Relaxed structures from a DFT study of vanadium on Zr's site in free-standing monolayer ZrNCl (β)

They can include metastable forms and reference structures, such as a clean host or a free molecule. Learned potentials proposed many of the starting structures, and made any amorphous part.

A slab (Cl54N54VZr53, charge +2, net moment 1 μB), relaxed in r2SCAN+rVV10:
162
Lattice="16.2167 9.3627 0 -16.2167 9.3627 0 0 0 22" pbc="T T F"
Cl -3.695 2.134 7.78
Cl 0.046 2.072 7.863
Cl -1.796 5.185 7.942
Cl 10.83 8.327 7.943
Cl -1.771 17.651 7.863
Cl 3.569 2.065 8.002
Cl -9.032 5.215 7.977
Cl -5.416 5.215 7.953
Cl 1.807 5.173 7.965
Cl 5.397 5.189 7.979
Cl -10.871 8.335 7.995
Cl -7.226 8.329 7.978
Cl -3.604 8.328 7.968
Cl 0.004 8.324 7.969
Cl 3.6 8.32 7.976
Cl 7.203 8.32 7.968
Cl -9.028 11.439 7.985
Cl -5.404 11.448 7.976
Cl 8.992 11.446 7.953
Cl -1.795 11.457 7.979
Cl 1.797 11.462 7.985
Cl 5.391 11.457 7.978
Cl -7.206 14.561 7.969
Cl -3.576 14.576 7.966
Cl -0.004 14.603 8.003
Cl 3.563 14.61 7.995
Cl -14.599 8.429 8.084
Zr -1.923 1.111 9.359
Zr -7.219 4.168 9.747
Zr -3.617 4.186 9.718
Zr 0.01 4.174 9.705
Zr -1.8 7.295 9.744
Zr 8.999 7.275 9.745
Zr 10.783 10.403 9.719
Zr -3.61 16.63 9.707
Zr 1.763 1.066 9.827
Zr 3.612 4.157 9.771
Zr -12.629 7.292 9.795
Zr -9.021 7.286 9.773
Zr -5.414 7.291 9.756
Zr 1.808 7.289 9.757
Zr 5.402 7.282 9.763
Zr -10.828 10.404 9.78
Zr -7.217 10.401 9.769
Zr -3.605 10.407 9.764
Zr 0.003 10.409 9.766
Zr 3.601 10.413 9.769
Zr 7.196 10.406 9.756
Zr -9.012 13.519 9.766
Zr -5.408 13.516 9.758
Zr -1.794 13.52 9.772
Zr 1.793 13.539 9.781
Zr 5.397 13.533 9.773
Zr -0.042 16.667 9.828
N -1.812 3.041 10.137
N 12.679 9.413 10.139
N -5.391 3.113 10.18
N 1.79 3.096 10.236
N 5.397 3.117 10.236
N -7.213 6.241 10.219
N -3.602 6.237 10.199
N 0.001 6.224 10.197
N 3.6 6.231 10.225
N 7.206 6.24 10.22
N 10.827 6.25 10.197
N -10.833 6.255 10.239
N -9.028 9.364 10.234
N -5.408 9.364 10.225
N -1.801 9.365 10.22
N 1.802 9.364 10.226
N 5.403 9.365 10.224
N 9.015 9.364 10.2
N -7.209 12.483 10.226
N -3.596 12.493 10.226
N -0.001 12.493 10.236
N 3.594 12.5 10.234
N 7.206 12.489 10.219
N -1.786 15.629 10.237
N -12.67 9.386 10.251
N 1.753 15.643 10.251
N -0.338 0.196 10.425
N -1.213 0.705 11.546
N -7.173 4.142 11.909
N -3.538 4.128 11.872
N 3.577 4.142 11.938
N -0.017 4.151 11.871
N 7.199 4.158 11.934
N -12.619 7.286 11.95
N -9.004 7.274 11.938
N -5.393 7.269 11.922
N -1.797 7.279 11.91
N 1.793 7.28 11.923
N 5.399 7.278 11.93
N 9.015 7.28 11.91
N 12.612 7.302 11.872
N -10.837 10.392 11.945
N -7.213 10.398 11.936
N -3.603 10.411 11.93
N -0.001 10.412 11.934
N 3.605 10.41 11.936
N 7.225 10.399 11.922
N 10.872 10.363 11.873
N -5.408 13.533 11.924
N 5.416 13.524 11.938
N -1.798 13.558 11.938
N 1.799 13.552 11.945
N -14.519 10.34 11.957
N 0.003 16.769 11.958
Zr -5.371 3.102 12.332
Zr -1.722 3.098 12.264
Zr 12.67 9.305 12.267
Zr 1.782 3.103 12.401
Zr 5.399 3.116 12.401
Zr -10.801 6.236 12.407
Zr -7.194 6.231 12.383
Zr -3.588 6.229 12.366
Zr 3.597 6.238 12.39
Zr 7.202 6.24 12.388
Zr 10.799 6.239 12.372
Zr -0.004 6.253 12.371
Zr -12.631 9.353 12.411
Zr -9.013 9.357 12.4
Zr -5.404 9.359 12.39
Zr -1.803 9.369 12.388
Zr 1.802 9.368 12.393
Zr 5.409 9.364 12.39
Zr 9.027 9.355 12.367
Zr -7.212 12.481 12.393
Zr -3.603 12.492 12.391
Zr 0.001 12.493 12.401
Zr 3.607 12.491 12.4
Zr 7.223 12.478 12.383
Zr -1.796 15.632 12.402
Zr 1.802 15.626 12.411
V -16.055 9.271 12.516
Cl -3.385 1.955 13.989
Cl -0.047 1.982 14.101
Cl -5.343 5.14 14.144
Cl -1.782 5.132 14.123
Cl 10.88 8.34 14.124
Cl 14.473 8.412 14.102
Cl 9.094 11.42 14.144
Cl 3.549 2.063 14.179
Cl -8.975 5.182 14.176
Cl 1.753 5.168 14.165
Cl 5.388 5.195 14.179
Cl 9.015 5.215 14.172
Cl -14.44 8.337 14.22
Cl -10.817 8.316 14.192
Cl -7.193 8.306 14.177
Cl -3.591 8.302 14.167
Cl -0.008 8.31 14.171
Cl 3.596 8.314 14.176
Cl 7.231 8.322 14.167
Cl -9.021 11.441 14.184
Cl 5.427 11.439 14.177
Cl -5.402 11.454 14.176
Cl -1.804 11.462 14.179
Cl 1.799 11.455 14.184
Cl -3.6 14.623 14.165
Cl -0.012 14.621 14.179
Cl 3.606 14.573 14.192

A slab (Cl54N54VZr53, charge +2, net moment 1 μB), relaxed in r2SCAN+rVV10:
162
Lattice="16.2167 9.3627 0 -16.2167 9.3627 0 0 0 22" pbc="T T F"
Cl 3.697 2.135 7.78
Cl -0.046 2.072 7.863
Cl 1.797 5.185 7.943
Cl -10.829 8.327 7.943
Cl 1.771 17.651 7.864
Cl -3.569 2.066 8.002
Cl -5.397 5.19 7.98
Cl -1.806 5.173 7.966
Cl 5.417 5.216 7.954
Cl 9.033 5.216 7.977
Cl -7.203 8.321 7.968
Cl -3.6 8.32 7.977
Cl -0.004 8.324 7.969
Cl 3.604 8.328 7.968
Cl 7.226 8.329 7.979
Cl 10.872 8.336 7.996
Cl -8.991 11.447 7.954
Cl 5.405 11.448 7.977
Cl 9.028 11.439 7.985
Cl -5.391 11.457 7.979
Cl -1.796 11.463 7.986
Cl 1.795 11.458 7.98
Cl -3.562 14.611 7.996
Cl 0.004 14.603 8.003
Cl 3.576 14.576 7.966
Cl 7.206 14.561 7.969
Cl 14.599 8.429 8.084
Zr 1.925 1.112 9.358
Zr -0.009 4.175 9.706
Zr 3.618 4.187 9.718
Zr 7.22 4.169 9.747
Zr -8.998 7.275 9.745
Zr 1.801 7.296 9.745
Zr -10.782 10.403 9.718
Zr 3.611 16.631 9.706
Zr -1.762 1.067 9.827
Zr -3.611 4.158 9.772
Zr -5.402 7.282 9.764
Zr -1.808 7.29 9.758
Zr 5.415 7.292 9.757
Zr 9.021 7.286 9.774
Zr 12.629 7.292 9.796
Zr -7.195 10.407 9.757
Zr -3.6 10.413 9.77
Zr -0.003 10.409 9.767
Zr 3.606 10.407 9.764
Zr 7.218 10.402 9.77
Zr 10.828 10.404 9.781
Zr -5.397 13.533 9.774
Zr -1.793 13.539 9.781
Zr 1.794 13.52 9.772
Zr 5.409 13.516 9.758
Zr 9.013 13.519 9.767
Zr 0.042 16.668 9.828
N 1.813 3.041 10.137
N -12.678 9.413 10.138
N -5.397 3.117 10.236
N -1.789 3.096 10.237
N 5.392 3.113 10.18
N -7.206 6.24 10.22
N -3.599 6.231 10.226
N -0.001 6.225 10.197
N 3.602 6.237 10.2
N 7.213 6.241 10.22
N -10.827 6.25 10.198
N 10.833 6.255 10.24
N -9.014 9.364 10.2
N -5.403 9.365 10.225
N -1.802 9.365 10.227
N 1.801 9.365 10.22
N 5.409 9.364 10.225
N 9.028 9.364 10.235
N -7.205 12.49 10.219
N -3.593 12.5 10.235
N 0.001 12.494 10.237
N 3.596 12.494 10.226
N 7.209 12.483 10.227
N 1.786 15.629 10.238
N 12.67 9.387 10.252
N -1.753 15.643 10.252
N 0.339 0.196 10.424
N 1.216 0.704 11.547
N -3.576 4.142 11.938
N 3.538 4.129 11.872
N 7.174 4.142 11.91
N -7.199 4.158 11.934
N 0.018 4.152 11.871
N -12.612 7.303 11.871
N -9.014 7.28 11.911
N -5.399 7.278 11.93
N -1.792 7.28 11.924
N 1.797 7.279 11.911
N 5.393 7.27 11.923
N 9.004 7.274 11.939
N -10.872 10.363 11.872
N -7.224 10.399 11.923
N -3.605 10.411 11.937
N 0.001 10.413 11.935
N 3.604 10.411 11.931
N 7.213 10.399 11.937
N 10.837 10.392 11.946
N -5.415 13.524 11.939
N 5.408 13.534 11.924
N -1.799 13.553 11.946
N 1.799 13.559 11.939
N 12.619 7.287 11.951
N 14.521 10.34 11.957
N -0.003 16.769 11.959
Zr 1.723 3.099 12.265
Zr 5.372 3.102 12.332
Zr -12.672 9.306 12.265
Zr -5.398 3.117 12.402
Zr -1.781 3.103 12.401
Zr -10.799 6.24 12.372
Zr -7.202 6.24 12.388
Zr -3.596 6.238 12.391
Zr 3.588 6.23 12.367
Zr 7.194 6.232 12.383
Zr 10.801 6.237 12.408
Zr 0.004 6.254 12.372
Zr -9.028 9.356 12.367
Zr -5.409 9.364 12.391
Zr -1.802 9.369 12.394
Zr 1.803 9.369 12.388
Zr 5.404 9.36 12.391
Zr 9.014 9.358 12.401
Zr 12.631 9.353 12.412
Zr -7.223 12.478 12.383
Zr -3.606 12.491 12.401
Zr 0 12.493 12.402
Zr 3.603 12.493 12.391
Zr 7.212 12.481 12.394
Zr -1.802 15.626 12.412
Zr 1.796 15.633 12.402
V 16.056 9.271 12.516
Cl 3.386 1.955 13.989
Cl 0.049 1.983 14.101
Cl 1.783 5.132 14.124
Cl 5.343 5.14 14.145
Cl -10.881 8.341 14.124
Cl -14.474 8.414 14.102
Cl -9.094 11.421 14.145
Cl -3.548 2.064 14.18
Cl -9.015 5.216 14.172
Cl -5.387 5.195 14.18
Cl -1.752 5.168 14.165
Cl 8.975 5.183 14.177
Cl -7.231 8.322 14.168
Cl -3.596 8.314 14.177
Cl 0.009 8.311 14.172
Cl 3.591 8.303 14.168
Cl 7.194 8.307 14.178
Cl 10.819 8.317 14.193
Cl 14.442 8.338 14.22
Cl -5.427 11.44 14.178
Cl 9.021 11.441 14.185
Cl -1.798 11.455 14.185
Cl 1.805 11.463 14.18
Cl 5.402 11.455 14.177
Cl -3.606 14.574 14.193
Cl 0.013 14.622 14.18
Cl 3.6 14.624 14.166

A slab (Cl54N54VZr53, charge +2, net moment 3 μB), relaxed in r2SCAN+rVV10:
162
Lattice="16.2167 9.3627 0 -16.2167 9.3627 0 0 0 22" pbc="T T F"
Cl 3.699 2.136 7.792
Cl -0.034 2.04 7.931
Cl 1.8 5.185 7.94
Cl 5.417 5.215 7.945
Cl -10.827 8.33 7.939
Cl -8.992 11.447 7.945
Cl 1.748 17.677 7.931
Cl -3.578 2.068 8
Cl -5.402 5.194 7.965
Cl -1.803 5.179 7.954
Cl 9.023 5.21 7.965
Cl -7.204 8.321 7.956
Cl -3.603 8.319 7.962
Cl -0.003 8.322 7.957
Cl 3.604 8.327 7.956
Cl 7.218 8.326 7.964
Cl 10.852 8.328 7.979
Cl 5.403 11.446 7.962
Cl 9.017 11.441 7.968
Cl -5.398 11.451 7.964
Cl -1.801 11.452 7.968
Cl 1.797 11.45 7.964
Cl -3.579 14.598 7.979
Cl 0.002 14.594 7.999
Cl 3.583 14.575 7.954
Cl 7.206 14.562 7.957
Cl 14.617 8.44 8.137
Zr 1.974 1.14 9.405
Zr -0.012 4.184 9.71
Zr 3.633 4.206 9.718
Zr 7.224 4.171 9.742
Zr -8.996 7.273 9.737
Zr -1.811 7.291 9.746
Zr 1.8 7.299 9.737
Zr 5.417 7.298 9.747
Zr -10.758 10.407 9.718
Zr -7.189 10.406 9.747
Zr 5.409 13.512 9.746
Zr 3.618 16.623 9.71
Zr -3.623 4.17 9.761
Zr -5.405 7.283 9.752
Zr 9.014 7.285 9.761
Zr 12.61 7.281 9.789
Zr -3.603 10.405 9.757
Zr -0.004 10.403 9.755
Zr 3.604 10.404 9.752
Zr 7.209 10.403 9.757
Zr 10.799 10.408 9.767
Zr -5.402 13.527 9.761
Zr -1.805 13.511 9.766
Zr 1.8 13.503 9.761
Zr 9.007 13.521 9.755
Zr -1.835 1.082 9.853
Zr 0.019 16.596 9.852
N -5.407 3.122 10.224
N -1.801 3.125 10.224
N 1.835 3.076 10.155
N 5.398 3.117 10.183
N -7.207 6.241 10.21
N -3.604 6.239 10.215
N -0.003 6.233 10.19
N 7.21 6.241 10.212
N 10.82 6.247 10.228
N 3.607 6.251 10.195
N -12.636 9.414 10.154
N -9 9.361 10.195
N -5.403 9.362 10.215
N -1.804 9.363 10.215
N 1.801 9.364 10.21
N 5.406 9.366 10.215
N 9.01 9.361 10.222
N 12.619 9.38 10.232
N -7.207 12.487 10.212
N -3.605 12.486 10.222
N 0 12.483 10.224
N 3.601 12.486 10.215
N 7.207 12.483 10.215
N -1.785 15.602 10.231
N 1.805 15.604 10.223
N 5.396 15.607 10.19
N 0.402 0.234 10.596
N 1.277 0.737 11.505
N 7.184 4.148 11.907
N -7.208 4.162 11.925
N -3.595 4.153 11.929
N 0.019 4.163 11.87
N 3.565 4.157 11.88
N -12.603 7.299 11.869
N -9.014 7.279 11.905
N -5.404 7.279 11.922
N -1.797 7.28 11.914
N 1.797 7.28 11.905
N 5.4 7.278 11.917
N 9.002 7.276 11.929
N 12.611 7.281 11.936
N -10.835 10.372 11.88
N -7.214 10.401 11.917
N -3.606 10.402 11.926
N 0 10.403 11.925
N 3.601 10.407 11.921
N 7.205 10.402 11.926
N 10.807 10.402 11.935
N 14.415 10.384 11.933
N -5.415 13.522 11.929
N -1.805 13.522 11.935
N 1.799 13.537 11.928
N 5.406 13.529 11.914
N -0.017 16.656 11.932
Zr 5.393 3.114 12.337
Zr 1.751 3.158 12.28
Zr -12.608 9.301 12.279
Zr -1.803 3.108 12.393
Zr -7.204 6.239 12.382
Zr -3.603 6.24 12.385
Zr 7.2 6.238 12.379
Zr 10.8 6.236 12.398
Zr -0.002 6.261 12.366
Zr 3.598 6.252 12.367
Zr -9.004 9.354 12.367
Zr -5.405 9.36 12.385
Zr -1.804 9.365 12.386
Zr 1.801 9.368 12.381
Zr 5.403 9.365 12.385
Zr 9.002 9.36 12.394
Zr 12.598 9.36 12.405
Zr -7.215 12.48 12.379
Zr -3.611 12.479 12.394
Zr -0.002 12.48 12.394
Zr 3.603 12.486 12.384
Zr 7.208 12.481 12.386
Zr 10.807 12.484 12.394
Zr -1.812 15.594 12.404
Zr 1.79 15.611 12.392
Zr 5.42 15.594 12.365
V 16.001 9.239 12.581
Cl 3.397 1.962 13.983
Cl 0.051 2.003 14.06
Cl 1.789 5.147 14.126
Cl 5.357 5.153 14.148
Cl -10.866 8.339 14.126
Cl -14.458 8.405 14.06
Cl -9.076 11.426 14.148
Cl -3.587 2.08 14.184
Cl -9.019 5.215 14.167
Cl -5.399 5.201 14.175
Cl -1.761 5.178 14.16
Cl 8.98 5.185 14.172
Cl -7.226 8.321 14.166
Cl -3.599 8.312 14.172
Cl 0.006 8.308 14.167
Cl 3.593 8.308 14.166
Cl 7.192 8.311 14.174
Cl 10.802 8.315 14.187
Cl 14.41 8.319 14.208
Cl -5.424 11.436 14.174
Cl -1.802 11.439 14.18
Cl 1.804 11.45 14.174
Cl 9.005 11.446 14.18
Cl 5.399 11.453 14.172
Cl -3.615 14.56 14.187
Cl 0.008 14.58 14.183
Cl 3.603 14.612 14.159

A slab (Cl54N54VZr53, charge +2, net moment 1 μB), relaxed in r2SCAN+rVV10:
162
Lattice="16.2167 9.3627 0 -16.2167 9.3627 0 0 0 22" pbc="T T F"
Cl -0.004 2.111 7.842
Cl -14.389 8.307 7.841
Cl 14.387 8.309 7.84
Cl -3.616 2.088 7.894
Cl 3.618 2.089 7.895
Cl -8.999 5.196 7.934
Cl -5.396 5.197 7.94
Cl -1.805 5.196 7.933
Cl 1.802 5.196 7.934
Cl 5.397 5.198 7.941
Cl 8.999 5.197 7.933
Cl -10.815 8.327 7.933
Cl -7.206 8.321 7.939
Cl -3.604 8.325 7.939
Cl -0.001 8.336 7.934
Cl 3.603 8.326 7.939
Cl 7.206 8.322 7.938
Cl 10.817 8.328 7.932
Cl -9.017 11.438 7.94
Cl -5.408 11.443 7.939
Cl 5.408 11.443 7.939
Cl 9.018 11.438 7.939
Cl -1.803 11.454 7.939
Cl 1.802 11.454 7.94
Cl -0.001 14.549 7.893
Cl -3.598 14.568 7.932
Cl 3.597 14.565 7.932
Zr -1.841 1.063 9.59
Zr 1.84 1.063 9.591
Zr 0 16.601 9.59
Zr -7.197 4.156 9.727
Zr -3.599 4.163 9.732
Zr -0.001 4.164 9.693
Zr 3.598 4.163 9.733
Zr 7.197 4.156 9.728
Zr -12.611 7.281 9.693
Zr -9.001 7.277 9.721
Zr -5.401 7.282 9.73
Zr -1.802 7.293 9.721
Zr 1.8 7.293 9.722
Zr 5.4 7.282 9.731
Zr 9.001 7.277 9.721
Zr 12.611 7.282 9.692
Zr -10.813 10.398 9.733
Zr -7.211 10.4 9.73
Zr -3.605 10.409 9.73
Zr 0 10.415 9.727
Zr 3.605 10.408 9.73
Zr 7.211 10.4 9.73
Zr 10.813 10.398 9.731
Zr -5.415 13.52 9.721
Zr -1.806 13.529 9.731
Zr 1.805 13.528 9.732
Zr 5.414 13.52 9.721
N 0 0 9.956
N -5.389 3.111 10.188
N -1.797 3.076 10.171
N 1.796 3.076 10.171
N 5.388 3.112 10.19
N -10.813 6.243 10.172
N -7.199 6.236 10.188
N -3.597 6.237 10.191
N -0.001 6.241 10.172
N 3.596 6.237 10.191
N 7.199 6.236 10.189
N 10.812 6.243 10.171
N -12.656 9.381 10.17
N -9.018 9.36 10.191
N -5.406 9.363 10.194
N -1.801 9.374 10.188
N 1.8 9.374 10.189
N 5.405 9.363 10.194
N 9.018 9.36 10.19
N 12.655 9.381 10.17
N -7.218 12.481 10.188
N -3.603 12.493 10.19
N 0 12.504 10.189
N 3.602 12.493 10.19
N 7.217 12.48 10.188
N -1.765 15.633 10.17
N 1.765 15.633 10.17
V -0.001 0 11.753
N -1.588 0.917 11.827
N 1.586 0.917 11.828
N 0 4.168 11.85
N -12.607 7.279 11.849
N 12.607 7.279 11.848
N 0 16.893 11.827
N -7.186 4.149 11.898
N -3.561 4.14 11.896
N 3.56 4.14 11.897
N 7.185 4.149 11.898
N -9.002 7.272 11.89
N -5.396 7.278 11.902
N -1.797 7.295 11.89
N 1.796 7.295 11.89
N 5.396 7.278 11.902
N 9.001 7.272 11.889
N -10.852 10.377 11.896
N -7.217 10.398 11.902
N -3.605 10.415 11.901
N 0 10.429 11.898
N 3.604 10.414 11.902
N 7.216 10.397 11.901
N 10.851 10.377 11.895
N -5.419 13.523 11.889
N 5.419 13.523 11.89
N -1.805 13.573 11.895
N 1.805 13.573 11.895
Zr -10.799 6.235 12.348
Zr 10.798 6.235 12.347
Zr -0.001 6.257 12.348
Zr -5.377 3.104 12.355
Zr -1.74 3.093 12.354
Zr 1.738 3.093 12.355
Zr 5.376 3.105 12.357
Zr -7.195 6.233 12.362
Zr -3.588 6.235 12.361
Zr 3.587 6.235 12.361
Zr 7.195 6.233 12.362
Zr -12.669 9.323 12.354
Zr 12.668 9.323 12.352
Zr -9.024 9.354 12.361
Zr -5.406 9.364 12.366
Zr -1.801 9.379 12.362
Zr 1.8 9.378 12.362
Zr 5.405 9.363 12.366
Zr 9.024 9.353 12.36
Zr -7.222 12.478 12.362
Zr -3.605 12.502 12.36
Zr 0 12.518 12.355
Zr 3.605 12.501 12.36
Zr 7.221 12.478 12.362
Zr -1.809 15.673 12.353
Zr 1.809 15.673 12.354
Cl -3.507 2.025 14.093
Cl 3.507 2.025 14.096
Cl -8.999 5.196 14.144
Cl -5.38 5.183 14.145
Cl -1.789 5.206 14.124
Cl 1.787 5.207 14.125
Cl 5.38 5.182 14.145
Cl 9 5.197 14.144
Cl -10.814 8.309 14.124
Cl -7.209 8.316 14.148
Cl -3.596 8.325 14.148
Cl -0.001 8.334 14.145
Cl 3.596 8.326 14.149
Cl 7.209 8.315 14.148
Cl 10.814 8.308 14.123
Cl -9.039 11.432 14.145
Cl -5.411 11.449 14.148
Cl 5.411 11.449 14.148
Cl 9.039 11.431 14.144
Cl -1.798 11.476 14.144
Cl 1.797 11.475 14.144
Cl -3.615 14.575 14.123
Cl 3.615 14.574 14.124
Cl -0.001 14.675 14.094
Cl -0.004 2.241 14.16
Cl -14.276 8.244 14.16
Cl 14.276 8.243 14.157

A slab (Cl54N54VZr53, net moment 1 μB), relaxed in r2SCAN+rVV10:
162
Lattice="16.2167 9.3627 0 -16.2167 9.3627 0 0 0 22" pbc="T T F"
Cl -3.616 2.095 7.886
Cl 0.005 2.104 7.851
Cl 3.604 2.081 7.901
Cl -9.002 5.201 7.917
Cl -5.404 5.207 7.918
Cl -1.801 5.213 7.907
Cl 1.806 5.191 7.921
Cl 5.397 5.192 7.931
Cl 9 5.196 7.923
Cl -14.391 8.315 7.851
Cl -10.818 8.332 7.921
Cl -7.213 8.328 7.926
Cl -3.608 8.33 7.922
Cl 0.002 8.33 7.917
Cl 3.605 8.316 7.926
Cl 7.205 8.315 7.925
Cl 10.807 8.321 7.908
Cl 14.4 8.315 7.851
Cl -9.022 11.442 7.931
Cl -5.413 11.445 7.925
Cl -1.805 11.448 7.918
Cl 1.807 11.443 7.918
Cl 5.409 11.437 7.922
Cl 9.011 11.439 7.918
Cl 0.006 14.548 7.886
Cl -3.607 14.562 7.908
Cl 3.614 14.56 7.908
Zr 1.793 1.035 9.639
Zr -1.811 1.053 9.644
Zr 0.006 16.631 9.643
Zr -7.2 4.158 9.722
Zr -3.598 4.164 9.717
Zr -0.001 4.163 9.698
Zr 3.59 4.15 9.736
Zr 7.197 4.156 9.733
Zr -12.612 7.281 9.699
Zr -9.006 7.28 9.724
Zr -5.403 7.285 9.728
Zr -1.802 7.291 9.718
Zr 1.801 7.286 9.724
Zr 5.402 7.276 9.733
Zr 9.008 7.278 9.722
Zr 12.617 7.285 9.691
Zr -10.828 10.397 9.736
Zr -7.215 10.403 9.733
Zr -3.607 10.411 9.727
Zr 0.001 10.412 9.722
Zr 3.607 10.405 9.728
Zr 7.213 10.397 9.727
Zr 10.818 10.4 9.717
Zr -5.41 13.526 9.722
Zr -1.801 13.532 9.717
Zr 1.807 13.528 9.718
Zr 5.413 13.52 9.718
N 16.208 9.358 10.037
N -1.795 3.116 10.147
N 12.635 9.371 10.145
N -1.783 15.62 10.145
N 1.801 15.614 10.148
N -5.396 3.118 10.169
N 1.79 3.077 10.174
N 5.389 3.112 10.187
N -10.81 6.241 10.166
N -7.203 6.241 10.178
N -3.599 6.242 10.175
N -0.001 6.244 10.166
N 3.597 6.23 10.185
N 7.204 6.236 10.183
N 10.816 6.245 10.166
N -12.657 9.375 10.174
N -9.023 9.364 10.185
N -5.409 9.367 10.184
N -1.803 9.373 10.175
N 1.802 9.368 10.178
N 5.407 9.358 10.184
N 9.018 9.359 10.176
N -7.215 12.484 10.183
N -3.602 12.494 10.176
N 0.002 12.495 10.169
N 3.606 12.488 10.175
N 7.215 12.479 10.175
N -1.676 0.984 11.814
N 0.014 16.784 11.815
N 1.629 0.941 11.86
N -3.578 4.146 11.881
N 3.564 4.139 11.898
N -7.194 4.154 11.887
N 0.002 4.167 11.858
N 7.188 4.151 11.897
N -12.607 7.281 11.858
N -9.006 7.276 11.888
N -5.399 7.281 11.893
N -1.799 7.293 11.883
N 1.797 7.289 11.888
N 5.398 7.275 11.898
N 9.01 7.276 11.887
N 12.625 7.289 11.853
N -10.85 10.38 11.898
N -7.218 10.401 11.898
N -3.605 10.416 11.892
N 0 10.419 11.887
N 3.605 10.41 11.893
N 7.218 10.396 11.892
N 10.844 10.39 11.879
N -5.411 13.529 11.887
N 5.416 13.522 11.883
N -1.797 13.56 11.88
N 1.801 13.554 11.881
V -16.19 9.376 11.968
Zr -5.382 3.109 12.334
Zr -1.761 3.079 12.327
Zr 1.742 3.092 12.347
Zr 5.379 3.106 12.349
Zr -7.199 6.236 12.344
Zr -3.592 6.232 12.341
Zr -0.004 6.249 12.337
Zr 3.59 6.232 12.349
Zr 7.204 6.236 12.349
Zr 10.82 6.248 12.335
Zr -12.668 9.326 12.346
Zr -9.025 9.356 12.349
Zr -5.405 9.366 12.349
Zr -1.801 9.376 12.342
Zr 1.8 9.374 12.345
Zr 5.408 9.362 12.349
Zr 9.032 9.359 12.341
Zr 12.683 9.354 12.32
Zr -7.215 12.484 12.349
Zr -3.597 12.506 12.341
Zr 0.001 12.511 12.334
Zr 3.601 12.499 12.342
Zr 7.219 12.478 12.342
Zr 5.409 15.598 12.337
Zr -1.775 15.67 12.32
Zr 1.787 15.662 12.327
Cl 3.524 2.034 14.112
Cl -3.548 2.052 14.105
Cl -0.012 2.178 14.141
Cl -9.001 5.195 14.143
Cl -5.388 5.189 14.142
Cl -1.796 5.207 14.126
Cl 1.786 5.203 14.135
Cl 5.383 5.184 14.149
Cl 9.006 5.2 14.145
Cl -10.817 8.309 14.135
Cl -7.209 8.317 14.148
Cl -3.599 8.328 14.144
Cl -0.002 8.334 14.143
Cl 3.598 8.325 14.148
Cl 7.213 8.317 14.147
Cl 10.834 8.319 14.126
Cl 14.418 8.325 14.087
Cl -9.036 11.433 14.149
Cl 5.412 11.446 14.144
Cl 9.034 11.435 14.141
Cl -5.408 11.452 14.147
Cl -1.798 11.47 14.141
Cl 1.799 11.466 14.142
Cl -3.596 14.587 14.126
Cl 0.002 14.628 14.106
Cl 3.612 14.568 14.127
Cl 1.881 17.627 14.142
